{"compound": "V_O near the Al₂O₃/InP(001) interface (In-terminated InP)", "system": "0.1 Å into the amorphous Al2O3 from interface 1, the upper cation-terminated (001) face of InP against Al2O3, at a site bonded to 1 Al + 2 In", "method": "r²SCAN", "remark": "one site in one model; a metastable level in HSE06; includes a wider rearrangement of the stack; not converged with the cell's size; the same calculation in HSE06 missed its lab check", "ε(+1/0) − E_VBM, InP [eV]": 0.01}